- Hf2PbC MAX phase(11-20) surface, thickness t = 6.7 Å: HSE WF 3.5 eV
- CdInPSe, (11-20) thin film, approximately 8 Å thick, indexed in the ordered unit cell, with Sb on the outermost P sites: HISS conduction band minimum below the vacuum level 3.5 eV
- Zr6IrSn2 (space group P-62m), As on the Sn site, 1 out of 6: N12 (remark: doubtful: it includes the strain energy of another functional's geometry) substitution energy E_sub -0.9 eV
- LaFeSi2(100) surface (space group Cmcm), thickness t = 6.2 Å: HSE (remark: doubtful: it includes the strain energy of another functional's geometry) surface energy σ 0.9 J/m^2